First-principles data

ordered Ta₀.₅Nb₀.₅C (P4/mmm), (110) surface plane, film 6.7 angstroms in thickness by r²SCAN+D3(BJ) => surface energy 2.05 J/m²
EuZn₂P₂ (P3̄m1), (112̄0) surface plane, film 4.0 angstroms in thickness by PBEsol => maximum local spin moment 6.745 μ_B
ordered Cd₀.₅Hg₀.₅Br₂ (C2/m) by PBEsol+D3 => calculated Eg^dir 2.014 eV
WGe₂ (tungsten digermanide) (I4/mmm), (100) surface plane, film 6.7 angstroms in thickness by r²SCAN+rVV10 (remark: doubtful: it includes the strain energy of another functional's geometry) => surface energy 2.40 J/m²
ordered Mg₀.₅Zn₀.₅O (C2/m), (010) surface plane, film 6.0 angstroms in thickness by RPBE (remark: doubtful: it includes the strain energy of another functional's geometry) => surface energy 1.78 J/m²
ordered InP₀.₅As₀.₅ (I4̄2d), (110) surface plane, film 8.6 angstroms in thickness by PBE+D3(BJ) => E_vac − E_CBM 4.08 eV
wurtzite aluminum nitride (P6₃mc), tin substituting for aluminum (Sn_Al), 1/18 substitution by MS2 => net spin magnetisation per cell 0.926 μ_B, maximum local spin moment 0.162 μ_B
NiSb₂Te₄ (R3̄m), two-dimensional crystal, 1 layer thick by vdW-DF-C09 => electronic density of states near the Fermi level (within about 0.2 eV) 0.728 states/eV per atom
La₂Ni₃PdZn₃Ge₃ (P3m1) by PBE => mean atomic volume 17.6 Å³ per atom
Hf₂Si (dihafnium silicide) (I4/mcm), (101) surface plane, film 8.0 angstroms in thickness by LDA => mean nearest-neighbour distance 2.671 Å, film thickness measured between the outermost atomic centers 6.476 Å, smallest interatomic separation 2.580 Å
body-centered cubic potassium metal, (001) surface plane, film 7.8 angstroms in thickness by WC (remark: doubtful: it includes the strain energy of another functional's geometry) => surface energy 0.12 J/m²; vs experimental value: K (bcc, Im-3m): mean surface energy = 0.149 J/m²
ordered In₀.₅Ga₀.₅Se₀.₅Te₀.₅ (P3m1), arsenic substituting for tellurium (As_Te) (next to 3 Ga), 1/8 substitution by PBE+D3(BJ) (remark: doubtful: the moment doesn't fit the electron count, so bands are partly filled on this k-mesh) => net spin magnetisation per cell 0.866 μ_B, maximum local spin moment 0.060 μ_B
ordered ZnS₀.₅Se₀.₅ (P3m1) by HSE06@PBE => calculated band gap 2.39 eV
AuCdSn₂, slab model of the (101̄0) surface, thickness: approx. 12 Å, indexing: ordered cell, substitution: Sb for outermost Sn by PBEsol => mean nearest-neighbour distance 2.796 Å, height difference Δz between the highest and lowest atoms 10.13 Å, distance from a substituted site to the nearest host atom in the film 2.819 Å
InAlO₃ (Cm) by MACE-MPA-0 (machine-learned potential) => isotropic shear modulus μ (Hill approximation) 40.69 GPa, aggregate Young's modulus Y (VRH) 112.4 GPa, maximum phonon frequency at Γ (simulation cell) 748.1 1/cm, Voigt-Reuss-Hill Poisson ratio ν_VRH 0.382, polycrystalline longitudinal elastic wave velocity vl 6.287 km s⁻¹, transverse elastic wave velocity in the polycrystal 2.750 km s⁻¹
2H-aluminium phosphide, (112̄0) surface plane, film 9.7 angstroms in thickness by r2SCAN => calculated Eg^dir 2.339 eV; vs experimental value: bulk AlP (zincblende, F-43m): smallest direct gap = 3.62 eV (300 K, excitonic gap, photoluminescence)